First-principles data

RbCr(C2O4)2·2H2O in C2/m; r²SCAN+U; μ_Cr: 2.44 μB
tetragonal KVCl4 in #82; r²SCAN+U+rVV10; formation energy: -1.7 eV/atom